First-principles data

According to r2SCAN, garnet-type Sr₃Sc₂Ge₃O₁₂ has a distance to the next valence band of 0.00 eV.

At the r2SCAN level, Cr3Fe2Si2 in R3m shows an interband ε2 (0.5 eV) of 15, an interband ε2 (0.75 eV) of 27, an interband ε2 (1 eV) of 19, an interband ε2 (1.25 eV) of 26, an interband ε2 (1.5 eV) of 28 and an interband ε2 (2 eV) of 32.